Formula; Space group; Case; Theory; Result
Ga2Ti5N3; R-3m; neutral Ga-site vacancy; r²SCAN; vacancy-induced Δμ_tot 0.00 Bohr magnetons
TlCdBr3 (001); Pnma; -; HSE06, as a correction to r2SCAN; "electron affinity (EA) from the HSE06 hybrid functional 3.06 eV; HSE06 ionization potential of the most stable surface 6.71 eV"
In11CrMo12O48; Cmmm; -; r2SCAN+U; ΔH_f -2.0 eV atom⁻¹
ZnInGaO4 (indium gallium zinc oxide); R3m; substitutional Li impurity at the Zn site; r2SCAN, against HSE06's band edges; "donor level below the CBM 2.45 eV; trap depth of the deepest defect level, relative to the nearest band edge 0.82 eV; acceptor level above the VBM 0.82 eV; classical capture barrier height in the configuration coordinate diagram 0.53 eV; acceptor PL peak energy 1.34 eV"
Hf2MoHg (110); Fm-3m; -; the study of adsorption in HSE06 (starting from r2SCAN's structures); hydrogen adsorption energy calculated with the HSE06 hybrid functional -1.225 eV
Y4PbS2; Cmcm; -; r²SCAN; ΔH_f -1.6 eV atom⁻¹
Ga7AlP8; F-43m; substitutional Si impurity at the P site; r2SCAN, against HSE06's band edges; "acceptor level above the VBM 0.24 eV; trap depth of the deepest defect level, relative to the nearest band edge 0.24 eV"
In2BiSe; I41/amd; -; r2SCAN+rVV10; total magnetic moment per atom 0.0 μ_B/atom
Cs2TlInI6; Fm-3m; -; HSE06; computed energy gap 1.2 eV
Pb4ZrTi3O12 (PZT 25/75); I4mm; -; r²SCAN; ΔH_f -2.6 eV atom⁻¹
CoAl3; P63/mmc; -; r²SCAN; "G-modulus 80 GPa; Young's modulus 202 GPa"
SrLaAlO4; I4mm; -; r²SCAN; "G-modulus 90 GPa; Young's modulus 228 GPa"
Gd3Y5O12; R-3; -; r²SCAN; "ρ_calc 6.04 g/cm³; energy relative to competing phases 1 meV atom⁻¹; atomization energy per atom 7.15 eV atom⁻¹"
GdAlF6; Fm-3m; -; r2SCAN+U, at the ground state's structure; estimated depth of the Ce³⁺ 5d level below the conduction band edge 1.25 eV
Hf3C2O (0001); P-3m1; slab: large; r²SCAN; meta-GGA (r2SCAN) adsorption energy for *F -3.169 eV
CaZn7Ga16Ge8N32; I-42m; -; r2SCANh; atomic volume 11 Å^3/atom